{"compound": "Rb2ReBr6 (111) surface", "space_group": "Fm-3m, no. 225", "system": "d_slab = 12.1 Å", "method": "revTPSS", "remark": "not the ground state; doubtful: it includes the strain energy of another functional's geometry", "surface energy [J/m²]": 0.04}
{"compound": "ordered CdSn0.5Si0.5As2", "space_group": "I-4, no. 82", "system": "Pb at the Sn position (Pb_{Sn}), site fraction 1/4", "method": "SevenNet-l3i5 (machine-learned potential)", "substitution energy [eV]": 0.62}